silver tetracyanoborate (AgBC₄N₄) in P4̄3m, uniaxial ε_[111] = +2.25%, ε_⊥ = 0 by r²SCAN -> mean distance to the closest neighbouring atom 1.306 angstrom, shortest N–neighbor distance in the first coordination shell 1.152 angstrom, longest center-to-vertex distance in the N coordination polyhedron 1.152 angstrom
VNi6Bi in P4/mmm, -3% biaxial strain in the (001) plane, other dimensions held by r²SCAN -> mean distance to the closest neighbouring atom 2.446 angstrom, shortest Bi–neighbor distance in the first coordination shell 2.510 angstrom, longest center-to-vertex distance in the Bi coordination polyhedron 2.682 angstrom
Ag2CO3 in P21/m, +0.75% shear strain between [001] and [010] by r²SCAN -> mean distance to the closest neighbouring atom 1.597 angstrom, shortest C–neighbor distance in the first coordination shell 1.283 angstrom, longest center-to-vertex distance in the C coordination polyhedron 1.296 angstrom
CuMo₄ in I4/m, with the lattice vectors of Mo₄Ag by r²SCAN -> mean distance to the closest neighbouring atom 2.697 angstrom, mean distance d_avg of the 14 nearest atoms from the Cu site 2.936 angstrom